Simulation summary

When CuLiO4P [R-3, #148] is calculated with DFT (PBEsol) (remark: not the ground state; doubtful: it includes the strain energy of another functional's geometry), the ΔHf is -1.7 eV per atom.
When Hf4PtZn [C2/m, #12] is calculated with DFT-LDA (remark: doubtful: it includes the strain energy of another functional's geometry), the ΔHf is -0.5 eV per atom.
We ran WC on HfSi4Ti2Zr [Pmmm, #47] (remark: doubtful: it includes the strain energy of another functional's geometry) and found that its ΔHf is -0.6 eV per atom.
We ran DFT (PBE) on YCo2Si [P63/mmc] and found that its ΔHf is -0.6 eV per atom.
When CuF4Fe [Cmmm, #65] is calculated with DFT (PBE) (remark: doubtful: it includes the strain energy of another functional's geometry), the ΔHf is -1.8 eV per atom.
We ran DFT (PBE) on CoSBr [Pmmn] (remark: doubtful: it includes the strain energy of another functional's geometry) and found that its ΔHf is -0.5 eV per atom.
We ran MACE-MPA-0 (machine-learned potential) on Al2O6SrZr [I-42m, #121] and found that its ΔHf is -3.1 eV per atom.
We ran DFT (r2SCAN) on MgNaO3P [Cmcm, #63] and found that its ΔHf is -1.7 eV per atom.
We ran r2SCAN+D3(BJ) on Al2O5Si [Cmcm, #63] (remark: doubtful: it includes the strain energy of another functional's geometry) and found that its ΔHf is -3.2 eV per atom. In experiments on Al2O5Si (sillimanite, Pnma), the formation enthalpy is -3.3526 eV/atom (298 K).
When GeO8Si3 [P321, #150] (ordered, space group P321, 12% unlike pairs) is calculated with SevenNet-0+D3(BJ) (machine-learned potential), the ΔHf is -2.5 eV per atom.
When YScInN3 [I4mm] is calculated with DFT (PBEsol), the ΔHf is -1.5 eV per atom.
When Au5CoSn6 [P-3m1] is calculated with vdW-DF, the ΔHf is 0.0 eV per atom.